First-principles data

With r²SCAN, we obtain for Al1 Ga2 Hf1 (space group #119) a shear modulus of elasticity of 86.6 GPa, an E of 208 GPa, a Poisson's ratio σ of 0.20, a crystallographic density D$_{x}$ of 8.51 g/cm³, a bulk modulus (K) of 115 GPa and an elastic anisotropy index Aᵁ of 0.57.
With r2SCAN+U, we obtain for double perovskite Ba2MnWO6 a shear modulus of elasticity of 68.3 GPa, an E of 175 GPa, a Poisson's ratio σ of 0.28, a crystallographic density D$_{x}$ of 7.28 g/cm³, a bulk modulus (K) of 135 GPa and an elastic anisotropy index Aᵁ of 0.16.
With r²SCAN, we obtain for Au1 Sc2 Si1 (space group #38) a shear modulus of elasticity of 55.6 GPa, an E of 142 GPa, a Poisson's ratio σ of 0.27, a crystallographic density D$_{x}$ of 6.68 g/cm³, a bulk modulus (K) of 102 GPa and an elastic anisotropy index Aᵁ of 0.73.
Calculations on WZn7 (space group Fm-3m) with r²SCAN yield a shear modulus of elasticity of 57.2 GPa, an E of 149 GPa, a Poisson's ratio σ of 0.30, a crystallographic density D$_{x}$ of 9.34 g/cm³, a bulk modulus (K) of 124 GPa and an elastic anisotropy index Aᵁ of 0.84.
Calculations on B2 Cr1 Ir2 Ti1 (space group #189) with r²SCAN yield a shear modulus of elasticity of 158 GPa, an E of 395 GPa, a Poisson's ratio σ of 0.25, a crystallographic density D$_{x}$ of 12.4 g/cm³, a bulk modulus (K) of 266 GPa and an elastic anisotropy index Aᵁ of 0.25.
With r²SCAN, we obtain for Pd2 Sn7 Sr3 (space group #65) a shear modulus of elasticity of 25.2 GPa, an E of 65.7 GPa, a Poisson's ratio σ of 0.30, a crystallographic density D$_{x}$ of 6.68 g/cm³, a bulk modulus (K) of 55.2 GPa and an elastic anisotropy index Aᵁ of 0.11.
Calculations on Co4 Mn3 Si1 (space group #139) with r²SCAN yield a shear modulus of elasticity of 127 GPa, an E of 319 GPa, a Poisson's ratio σ of 0.26, a crystallographic density D$_{x}$ of 7.96 g/cm³, a bulk modulus (K) of 220 GPa and an elastic anisotropy index Aᵁ of 0.58.
Calculations on Cr2CoNi6 (space group Fmmm) with r²SCAN yield a shear modulus of elasticity of 93.2 GPa, an E of 238 GPa, a Poisson's ratio σ of 0.28, a crystallographic density D$_{x}$ of 8.64 g/cm³, a bulk modulus (K) of 178 GPa and an elastic anisotropy index Aᵁ of 1.6.
With r²SCAN, we obtain for K3 Li1 Na2 O6 Te1 (space group #9) a shear modulus of elasticity of 32.8 GPa, an E of 83.3 GPa, a Poisson's ratio σ of 0.27, a crystallographic density D$_{x}$ of 3.52 g/cm³, a bulk modulus (K) of 60.6 GPa and an elastic anisotropy index Aᵁ of 0.82.
Calculations on Br6 H16 Hg1 N4 (space group #128) with r2SCAN+rVV10 yield a shear modulus of elasticity of 10.0 GPa, an E of 25.3 GPa, a Poisson's ratio σ of 0.26, a crystallographic density D$_{x}$ of 3.50 g/cm³, a bulk modulus (K) of 17.6 GPa and an elastic anisotropy index Aᵁ of 0.13.
Calculations on Ga2 S1 Se2 (space group #9) with r²SCAN yield a shear modulus of elasticity of 23.7 GPa, an E of 57.7 GPa, a Poisson's ratio σ of 0.22, a crystallographic density D$_{x}$ of 4.48 g/cm³, a bulk modulus (K) of 32.9 GPa and an elastic anisotropy index Aᵁ of 0.36.
With r²SCAN, we obtain for Ge2 Sc5 Te2 (space group #64) a shear modulus of elasticity of 44.7 GPa, an E of 111 GPa, a Poisson's ratio σ of 0.24, a crystallographic density D$_{x}$ of 5.25 g/cm³, a bulk modulus (K) of 71.1 GPa and an elastic anisotropy index Aᵁ of 0.18.
Calculations on Cr3Ti4(PO4)6 (space group P-1) with r2SCAN+U yield a shear modulus of elasticity of 57.0 GPa, an E of 148 GPa, a Poisson's ratio σ of 0.30, a crystallographic density D$_{x}$ of 3.55 g/cm³, a bulk modulus (K) of 119 GPa and an elastic anisotropy index Aᵁ of 1.0.
With r2SCAN+rVV10, we obtain for Mo1 Se16 W7 (space group #187) a shear modulus of elasticity of 37.6 GPa, an E of 90.8 GPa, a Poisson's ratio σ of 0.21, a crystallographic density D$_{x}$ of 8.86 g/cm³, a bulk modulus (K) of 38.9 GPa and an elastic anisotropy index Aᵁ of 4.4.
With r²SCAN, we obtain for Ca1 F9 Rb3 Zn2 (space group #164) a shear modulus of elasticity of 35.4 GPa, an E of 91.2 GPa, a Poisson's ratio σ of 0.29, a crystallographic density D$_{x}$ of 4.42 g/cm³, a bulk modulus (K) of 71.8 GPa and an elastic anisotropy index Aᵁ of 0.05.
With r²SCAN, we obtain for In2 Pd3 Ti1 (space group #123) a shear modulus of elasticity of 44.9 GPa, an E of 122 GPa, a Poisson's ratio σ of 0.36, a crystallographic density D$_{x}$ of 9.77 g/cm³, a bulk modulus (K) of 142 GPa and an elastic anisotropy index Aᵁ of 1.2.
Calculations on B2 Fe2 O5 (space group #2) with r2SCAN+U yield a shear modulus of elasticity of 42.3 GPa, an E of 115 GPa, a Poisson's ratio σ of 0.35, a crystallographic density D$_{x}$ of 3.88 g/cm³, a bulk modulus (K) of 119 GPa and an elastic anisotropy index Aᵁ of 1.7.
With r2SCAN+rVV10, we obtain for Ag3 Ga2 In1 Se6 (space group #82) a shear modulus of elasticity of 13.6 GPa, an E of 37.9 GPa, a Poisson's ratio σ of 0.39, a crystallographic density D$_{x}$ of 5.71 g/cm³, a bulk modulus (K) of 56.5 GPa and an elastic anisotropy index Aᵁ of 0.67.
Calculations on Cu1 H4 O12 S2 Tb2 (space group #14) with r²SCAN yield a shear modulus of elasticity of 37.9 GPa, an E of 98.3 GPa, a Poisson's ratio σ of 0.30, a crystallographic density D$_{x}$ of 4.80 g/cm³, a bulk modulus (K) of 78.9 GPa and an elastic anisotropy index Aᵁ of 0.52.
Calculations on ScWB4 (space group P6/mmm) with r²SCAN yield a shear modulus of elasticity of 224 GPa, an E of 522 GPa, a Poisson's ratio σ of 0.17, a crystallographic density D$_{x}$ of 8.21 g/cm³, a bulk modulus (K) of 261 GPa and an elastic anisotropy index Aᵁ of 0.12.
With r²SCAN, we obtain for Ca1 La3 Zn4 (space group #123) a shear modulus of elasticity of 27.1 GPa, an E of 68.0 GPa, a Poisson's ratio σ of 0.25, a crystallographic density D$_{x}$ of 5.73 g/cm³, a bulk modulus (K) of 46.2 GPa and an elastic anisotropy index Aᵁ of 0.39.
Calculations on WPd9Zn2 (space group P4/mmm) with r²SCAN yield a shear modulus of elasticity of 67.3 GPa, an E of 180 GPa, a Poisson's ratio σ of 0.34, a crystallographic density D$_{x}$ of 12 g/cm³, a bulk modulus (K) of 184 GPa and an elastic anisotropy index Aᵁ of 0.89.
Calculations on Ag2 Au2 Ca7 (space group #44) with r²SCAN yield a shear modulus of elasticity of 12.2 GPa, an E of 32.8 GPa, a Poisson's ratio σ of 0.34, a crystallographic density D$_{x}$ of 4.55 g/cm³, a bulk modulus (K) of 34.5 GPa and an elastic anisotropy index Aᵁ of 1.2.
Calculations on Hf1 Ir2 La1 Sc1 (space group #119) with r²SCAN yield a shear modulus of elasticity of 9.6 GPa, an E of 28.1 GPa, a Poisson's ratio σ of 0.46, a crystallographic density D$_{x}$ of 11.2 g/cm³, a bulk modulus (K) of 123 GPa and an elastic anisotropy index Aᵁ of 16.